PdTe2 in P-3m1, at 1.5 GPa | DFT-PBEsol | lowest optical phonon at the zone centre (negative if imaginary): 75.03 cm⁻¹
PtSe2, 2D sheet, uniaxial strain εyy = +0.5%, y in-plane and ⊥ shortest lattice vector | DFT-PBEsol (remark: doubtful) | electron effective mass: 0.28 electron masses
ordered Cd0.5Hg0.5I2 in P-4m2, tetragonal | PBE+D3(BJ) | lattice constant a: 4.401 Å | lattice constant c: 12.47 Å | density: 5.642 g/cm³ | mean distance to the nearest neighbour: 2.826 Å
Al5B2P7 in Imm2, orthorhombic | DFT-PBE | electron effective mass: 0.35 electron masses
Gd3YV4O16 in C222 | PBE+U | largest spin moment on one atom: 6.840 μB
Ti3NbSi2Ge2 in Pmmm, at 16 GPa | DFT-PBE | density of states within about 0.2 eV of the Fermi level: 0.577 states/eV per atom
V13Cu3 in P4/mmm | MACE-MPA-0 (machine-learned potential) | shear modulus (Hill average): 52.42 GPa | Young's modulus (Hill average): 141.8 GPa | elastic constant C11: 215.2 GPa | elastic constant C12: 133.4 GPa | elastic constant C13: 135.2 GPa | elastic constant C33: 206.2 GPa
Nb2VTaO10 in P1, triclinic | DFT-PBE | theoretical band gap: 1.62 eV